Within r2SCAN+U, Mn2Sb2O7 (Fd-3m) is found to have a spin polarisation of a current along its best direction of 0.0 %, a largest altermagnetic splitting of 0.00 eV, a mean altermagnetic splitting of 0.000 eV and a lead of the best altermagnetic order over the best other of -0.7 meV per magnetic atom.
Within r2SCAN+rVV10, tetragonal rubidium technetium nitride (RbTcN₂) (I4̄2d) is found to have a spin polarisation of a current along its best direction of 0.0 %, a largest altermagnetic splitting of 0.00 eV and a mean altermagnetic splitting of 0.000 eV.
monoclinic manganese iron fluoride (MnFeF₆) (P2/c) was studied in r2SCAN+U, where its spin polarisation of a current along its best direction equals 0.0 %, its largest altermagnetic splitting equals 0.00 eV, its mean altermagnetic splitting equals 0.000 eV and its lead of the best altermagnetic order over the best other equals -15.9 meV per magnetic atom.
monoclinic NiVO(AsO₄) (C2/c) was studied in r2SCAN+U, where its spin polarisation of a current along its best direction equals 0.0 %, its largest altermagnetic splitting equals 0.00 eV, its mean altermagnetic splitting equals 0.000 eV and its lead of the best altermagnetic order over the best other equals -10.8 meV per magnetic atom.
FeSbO4 (P-421m) was studied in r2SCAN+U, where its spin polarisation of a current along its best direction equals 0.0 %, its largest altermagnetic splitting equals 0.00 eV, its mean altermagnetic splitting equals 0.000 eV and its lead of the best altermagnetic order over the best other equals -1.0 meV per magnetic atom.
Within r2SCAN+U, cubic rubidium vanadium fluoride (RbVF₃) (Fd3̄m) is found to have a spin polarisation of a current along its best direction of 0.0 %, a largest altermagnetic splitting of 0.00 eV, a mean altermagnetic splitting of 0.000 eV and a lead of the best altermagnetic order over the best other of -2.4 meV per magnetic atom.
Within r2SCAN+U, tetragonal lithium iron fluoride (LiFeF₄) (P4̄2₁m) is found to have a spin polarisation of a current along its best direction of 0.0 %, a largest altermagnetic splitting of 0.00 eV, a mean altermagnetic splitting of 0.000 eV and a lead of the best altermagnetic order over the best other of -0.3 meV per magnetic atom.
monoclinic manganese vanadium fluoride (MnVF₇) (C2/m) was studied in r2SCAN+U, where its spin polarisation of a current along its best direction equals 0.0 %, its largest altermagnetic splitting equals 0.00 eV, its mean altermagnetic splitting equals 0.000 eV and its lead of the best altermagnetic order over the best other equals -61.7 meV per magnetic atom.
Within r2SCAN+U, monoclinic RbCrICl₂ (Pc) is found to have a spin polarisation of a current along its best direction of 0.0 %, a largest altermagnetic splitting of 0.00 eV, a mean altermagnetic splitting of 0.000 eV and a lead of the best altermagnetic order over the best other of -2.0 meV per magnetic atom.
Within r2SCAN, Li₆VCl₈ Suzuki phase is found to have a spin polarisation of a current along its best direction of 0.0 %, a largest altermagnetic splitting of 0.00 eV and a mean altermagnetic splitting of 0.000 eV.
antipovite (Cu₅O₂(PO₄)₂) was studied in r2SCAN, where its spin polarisation of a current along its best direction equals 0.0 %, its largest altermagnetic splitting equals 0.00 eV and its mean altermagnetic splitting equals 0.000 eV.
Within r2SCAN+U+rVV10, Mn4NBr5 (I-4) is found to have a spin polarisation of a current along its best direction of 0.0 %, a largest altermagnetic splitting of 0.00 eV, a mean altermagnetic splitting of 0.000 eV and a lead of the best altermagnetic order over the best other of 0.0 meV per magnetic atom.
Within r2SCAN+U+rVV10, CdI2-type vanadium diiodide is found to have a spin polarisation of a current along its best direction of 0.0 %, a largest altermagnetic splitting of 0.00 eV and a mean altermagnetic splitting of 0.000 eV.
tetragonal Sc-Co-Sn compound Sc₃Co₂Sn (P4̄m2) was studied in r2SCAN, where its spin polarisation of a current along its best direction equals 0.0 %, its largest altermagnetic splitting equals 0.00 eV and its mean altermagnetic splitting equals 0.000 eV.
trigonal Ba₃NiTa₂O₉ (barium nickel tantalate) (P3̄m1) was studied in r2SCAN+U, where its spin polarisation of a current along its best direction equals 0.0 %, its largest altermagnetic splitting equals 0.00 eV and its mean altermagnetic splitting equals 0.000 eV.
perovskite CaCrO₃ was studied in r2SCAN, where its spin polarisation of a current along its best direction equals 0.0 %, its largest altermagnetic splitting equals 0.00 eV, its mean altermagnetic splitting equals 0.000 eV and its lead of the best altermagnetic order over the best other equals -0.9 meV per magnetic atom.
Within r2SCAN, tetragonal strontium magnesium iridium oxide (Sr₂MgIrO₆) (I4/m) is found to have a spin polarisation of a current along its best direction of 0.0 %, a largest altermagnetic splitting of 0.00 eV, a mean altermagnetic splitting of 0.000 eV and a lead of the best altermagnetic order over the best other of -2.4 meV per magnetic atom.
monoclinic Ru₂ClF₅ (C2) was studied in r2SCAN+rVV10, where its spin polarisation of a current along its best direction equals 0.0 %, its largest altermagnetic splitting equals 0.00 eV, its mean altermagnetic splitting equals 0.000 eV and its lead of the best altermagnetic order over the best other equals -17.3 meV per magnetic atom.
Within r2SCAN+U, rhombohedral CsMnCl₃ (cesium manganese chloride) (R3̄m) is found to have a spin polarisation of a current along its best direction of 0.0 %, a largest altermagnetic splitting of 0.00 eV and a mean altermagnetic splitting of 0.000 eV.
hexagonal cobalt(II) oxide was studied in r2SCAN+U, where its spin polarisation of a current along its best direction equals 0.0 %, its largest altermagnetic splitting equals 0.00 eV, its mean altermagnetic splitting equals 0.000 eV and its lead of the best altermagnetic order over the best other equals -34.0 meV per magnetic atom.
tetragonal barium praseodymium manganese sulfide (BaPr₂MnS₅) (I4/mcm) was studied in r2SCAN, where its spin polarisation of a current along its best direction equals 0.0 %, its largest altermagnetic splitting equals 0.00 eV and its mean altermagnetic splitting equals 0.000 eV.
Within r2SCAN+U, monoclinic NaNiO₂ (sodium nickel oxide) (P2₁/c) is found to have a spin polarisation of a current along its best direction of 0.0 %, a largest altermagnetic splitting of 0.00 eV, a mean altermagnetic splitting of 0.000 eV and a lead of the best altermagnetic order over the best other of -2.7 meV per magnetic atom.
monoclinic VO(OH) (vanadium oxyhydroxide) (Pc) was studied in r2SCAN+U, where its spin polarisation of a current along its best direction equals 0.0 %, its largest altermagnetic splitting equals 0.00 eV, its mean altermagnetic splitting equals 0.000 eV and its lead of the best altermagnetic order over the best other equals -34.7 meV per magnetic atom.
monoclinic lithium vanadium bromide (LiVBr₄) (P2₁/c) was studied in r2SCAN+U+rVV10, where its spin polarisation of a current along its best direction equals 0.0 %, its largest altermagnetic splitting equals 0.00 eV, its mean altermagnetic splitting equals 0.000 eV and its lead of the best altermagnetic order over the best other equals -12.2 meV per magnetic atom.
Within r2SCAN+U, orthorhombic CuCrO₄ (copper(II) chromate) (Cmcm) is found to have a spin polarisation of a current along its best direction of 0.0 %, a largest altermagnetic splitting of 0.00 eV, a mean altermagnetic splitting of 0.000 eV and a lead of the best altermagnetic order over the best other of -2.0 meV per magnetic atom.
Within r2SCAN, monoclinic scandium rhenium oxide (ScRe₂O₆) (P2₁/c) is found to have a spin polarisation of a current along its best direction of 0.0 %, a largest altermagnetic splitting of 0.00 eV and a mean altermagnetic splitting of 0.000 eV.
hexagonal barium iron ruthenium oxide (Ba₂FeRuO₆) (P6₃mc) was studied in r2SCAN, where its spin polarisation of a current along its best direction equals 0.0 %, its largest altermagnetic splitting equals 0.00 eV, its mean altermagnetic splitting equals 0.000 eV and its lead of the best altermagnetic order over the best other equals -56.9 meV per magnetic atom.
tetragonal magnesium manganese telluride (MgMn₃Te₄) (P4̄m2) was studied in r2SCAN+rVV10, where its spin polarisation of a current along its best direction equals 0.0 %, its largest altermagnetic splitting equals 0.00 eV and its mean altermagnetic splitting equals 0.000 eV.
RbCuCl3 (Pnma) was studied in r2SCAN, where its spin polarisation of a current along its best direction equals 0.0 %, its largest altermagnetic splitting equals 0.00 eV, its mean altermagnetic splitting equals 0.000 eV and its lead of the best altermagnetic order over the best other equals -1.6 meV per magnetic atom.
Within r2SCAN+rVV10, triclinic AgSb₂F₁₂ (silver(II) hexafluoroantimonate) (P1̄) is found to have a spin polarisation of a current along its best direction of 0.0 %, a largest altermagnetic splitting of 0.00 eV and a mean altermagnetic splitting of 0.000 eV.
Within r2SCAN+rVV10, tetragonal gallium chromium rhenium oxide (GaCrReO₆) (P4₂nm) is found to have a spin polarisation of a current along its best direction of 0.0 %, a largest altermagnetic splitting of 0.00 eV, a mean altermagnetic splitting of 0.000 eV and a lead of the best altermagnetic order over the best other of -15.4 meV per magnetic atom.
orthorhombic barium silver ruthenium oxide (BaAgRuO₅) (Imma) was studied in r2SCAN, where its spin polarisation of a current along its best direction equals 0.0 %, its largest altermagnetic splitting equals 0.00 eV, its mean altermagnetic splitting equals 0.000 eV and its lead of the best altermagnetic order over the best other equals -42.6 meV per magnetic atom.